{"formula": "As2SiWO8", "sg": "Pm, no. 6", "xc": "rev-vdW-DF2", "hole mass (harmonic mean over directions) [m_e]": 1.704}
{"formula": "CrCuO2", "sg": "C2/m, no. 12", "case": "+1% (001) biaxial strain, out-of-plane dimension fixed", "xc": "mBJ", "remark": "doubtful", "hole mass (harmonic mean over directions) [m_e]": 1.536}
{"formula": "MnCdAu2Cl6", "sg": "R3, no. 146", "xc": "GGA-PBE", "remark": "doubtful", "hole mass (harmonic mean over directions) [m_e]": 1.486}
{"formula": "Ta2O5", "sg": "Pmmn, no. 59", "case": "ε_[001] = +1.5%, uniaxial", "xc": "GGA-PBEsol", "remark": "doubtful", "hole mass (harmonic mean over directions) [m_e]": 2.308}
{"formula": "SnTiPb2O6", "sg": "P4/mmm, no. 123", "case": "3 GPa", "xc": "GGA-PBE", "remark": "doubtful", "hole mass (harmonic mean over directions) [m_e]": 0.492}
{"formula": "Hf3Si3N8", "sg": "Pm, no. 6", "xc": "GGA-PBE", "remark": "doubtful", "hole mass (harmonic mean over directions) [m_e]": 1.823}
{"formula": "Tl2ClI", "sg": "Amm2, no. 38", "case": "ε_[100] = -3%, uniaxial", "xc": "GLLB-SC", "hole mass (harmonic mean over directions) [m_e]": 0.367}
{"formula": "Cs4Ti2S5", "sg": "Cm", "xc": "GGA-PBEsol", "remark": "doubtful", "hole mass (harmonic mean over directions) [m_e]": 9.140, "largest spin moment on one atom [μB]": 0.090}
{"formula": "ZnCdSiO4", "sg": "Imma, no. 74", "xc": "LDA", "remark": "doubtful", "hole mass (harmonic mean over directions) [m_e]": 1.201}
{"formula": "Al2TeSe", "sg": "P63mc", "xc": "vdW-DF-C09", "hole mass (harmonic mean over directions) [m_e]": 0.311}
{"formula": "GeF2", "sg": "P2_12_12_1, no. 19", "case": "biaxially strained by +0.5% in the (100) plane", "xc": "rev-vdW-DF2", "hole mass (harmonic mean over directions) [m_e]": 2.442, "energy relative to the unstrained cell [meV/atom]": -0.087, "mean in-plane stress, positive in tension [GPa]": 0.157}
{"formula": "SnGeSi4N8", "sg": "Pm, no. 6", "case": "-3% (001) biaxial strain, out-of-plane dimension fixed", "xc": "GGA-PBE", "remark": "doubtful", "hole mass (harmonic mean over directions) [m_e]": 1.691, "energy relative to the unstrained cell [meV/atom]": 28.22}
{"formula": "Ta2LuLaO8", "sg": "C2, no. 5", "case": "biaxially strained by -1.2% in the (100) plane", "xc": "GGA-PBEsol", "remark": "doubtful", "hole mass (harmonic mean over directions) [m_e]": 2.266}
{"formula": "Mo4S7Se", "sg": "Cm, no. 8", "xc": "GGA-PBE", "hole mass (harmonic mean over directions) [m_e]": 0.728}
{"formula": "Ga4P3As", "sg": "Cm, no. 8", "case": "ε_[010] = +3%, uniaxial", "xc": "SCAN", "hole mass (harmonic mean over directions) [m_e]": 0.188}
{"formula": "AlIn6P4As3", "sg": "R3m, no. 160", "xc": "LDA", "remark": "doubtful: the gap is so narrow that the bands may be inverted", "hole mass (harmonic mean over directions) [m_e]": 0.069}
{"formula": "HgCdMg2Te4", "sg": "Cm, no. 8", "xc": "GGA-PBEsol", "hole mass (harmonic mean over directions) [m_e]": 0.242}
{"formula": "TiZrBa2O6", "sg": "P4/mmm, no. 123", "xc": "LDA", "remark": "doubtful", "hole mass (harmonic mean over directions) [m_e]": 1.274}
{"formula": "WSnO5", "sg": "Cc, no. 9", "case": "[010] axis strained by -3%, remaining dimensions unchanged", "xc": "TPSS", "remark": "doubtful", "hole mass (harmonic mean over directions) [m_e]": 7.229}
{"formula": "Mg4As2S", "sg": "P-6m2, no. 187", "xc": "r²SCAN", "hole mass (harmonic mean over directions) [m_e]": 0.540}
{"formula": "LiNbO3-type TiMgO3", "sg": "R3c, no. 161", "xc": "GGA-PBEsol", "hole mass (harmonic mean over directions) [m_e]": 1.820, "shear modulus (Hill average) [GPa]": 83.90, "Young's modulus (Hill average) [GPa]": 216.3, "elastic constant C11 [GPa]": 318.4, "elastic constant C12 [GPa]": 128.3}
{"formula": "alpha-Si3N4", "case": "+2.4% (11-20) biaxial strain, out-of-plane dimension fixed", "xc": "GFN1-xTB (tight binding)", "remark": "doubtful", "hole mass (harmonic mean over directions) [m_e]": 2.436}
{"formula": "Al2GaInP4", "sg": "Cm, no. 8", "xc": "LDA", "hole mass (harmonic mean over directions) [m_e]": 0.261}
{"formula": "rutile-type CaBr2", "xc": "rSCAN", "hole mass (harmonic mean over directions) [m_e]": 1.595}
{"formula": "PbCsClI2", "sg": "Pmmm, no. 47", "case": "1 GPa", "xc": "GGA-PBE", "hole mass (harmonic mean over directions) [m_e]": 0.493}
{"formula": "Sc5Al3N8", "sg": "R-3m", "case": "at 4 GPa", "xc": "GGA-PBEsol", "remark": "doubtful: the gap is so narrow that the bands may be inverted", "hole mass (harmonic mean over directions) [m_e]": 0.439}
{"formula": "NbGaO4", "sg": "P2/m, no. 10", "xc": "PBE+D3(BJ)", "hole mass (harmonic mean over directions) [m_e]": 1.318}
{"formula": "Sn2SSe3", "sg": "P-3m1", "case": "-0.5% biaxial strain in the (0001) plane", "xc": "GLLB-SC", "hole mass (harmonic mean over directions) [m_e]": 0.572}
{"formula": "SnGeSeTe", "sg": "Pmn2_1, no. 31", "xc": "GLLB-SC", "hole mass (harmonic mean over directions) [m_e]": 0.229}
{"formula": "AlIn2YO6", "sg": "R3, no. 146", "xc": "LDA", "remark": "doubtful", "hole mass (harmonic mean over directions) [m_e]": 3.617}
{"formula": "Al4Te2SeS", "sg": "P3m1, no. 156", "xc": "r²SCAN+D3(BJ)-ATM+SOC", "hole mass (harmonic mean over directions) [m_e]": 0.314}
{"formula": "NbTaAg2O6", "sg": "P4/m, no. 83", "xc": "GGA-PBEsol", "hole mass (harmonic mean over directions) [m_e]": 0.693}